Simulation summary

| crystal | space group | system | theory | result |
|---|---|---|---|---|
| NbSSe | - | bromine substitutional on selenium in a sheet, 8.33% Br doping | GGA-PBEsol | height between the outermost atoms 3.290 Å; mean distance from the doped site to its 3 nearest neighbours 2.684 Å; change in area per atom 0.011 % |
| PbGeS3 | - | neutral lead vacancy defect in a sheet, supercell of 20 atoms | GGA-PBEsol | height between the outermost atoms 7.302 Å; mean outward shift of the defect site's first shell of neighbours -0.024 Å; largest shift of a host atom 0.996 Å |
| HAlO2 | Cmc21, No. 36 | isolated sheet, 1 monolayer | PBE+D3(BJ) | height between the outermost atoms 5.293 Å; lattice constant a 2.891 Å; lattice constant b 3.658 Å |
| SnSSe | - | F substituting for S in a sheet, 25% F | LDA | height between the outermost atoms 3.150 Å; mean distance from the doped site to its 3 nearest neighbours 2.402 Å; change in area per atom 0.296 % |